First-principles data

compound; space group; measured; functional; remark; bulk modulus B [GPa]
monoclinic HfZr5CN5; Cm; -; PET-MAD-S 1.6 (machine-learned potential); -; 209
trigonal AuGaTe2; P3m1; -; PET-MAD-S 1.6 (machine-learned potential); -; 50
MgZn3CdO5; Cm; -; SevenNet-0 (machine-learned potential); -; 118
CdMnTe2; P-3m1; Cd0.5Mn0.5Te (alloy, zincblende, F-43m): bulk modulus = 40 GPa (ultrasonic); MACE-MPA-0 (machine-learned potential); not the ground state; 48
tetragonal Sc2AlN3; I4/mmm; -; GGA-PBE; -; 202
trigonal Ta2NbC3; P-3m1; -; GGA-PBE; -; 316
orthorhombic WRuO4; Cmmm; -; GGA-PBEsol; -; 281
orthorhombic ZrSnSiGeO8; Pmmm; -; SevenNet-0 (machine-learned potential); -; 207
monoclinic RuNiSi2; P2_1; -; GGA-PBEsol; -; 234
orthorhombic TaW2Mo2; Fmm2; -; EAM (force field); -; 267
triclinic CuNiZn2S8; P-1; -; GGA-PBEsol; -; 101
monoclinic InGaScAlO6; Cm; -; MACE-MPA-0 (machine-learned potential); -; 139
cubic Na3AgLi4Se4; P-43m; -; PET-OMat-S (machine-learned potential); -; 32
Zn4TeSSe2; Pm; -; Stillinger-Weber (force field); -; 80
Y5Sc3In4N12; I-4m2; -; MACE-MPA-0+D3(BJ) (machine-learned potential); -; 177
orthorhombic HfTa2NbC4; Cmmm; -; MACE-MPA-0 (machine-learned potential); -; 343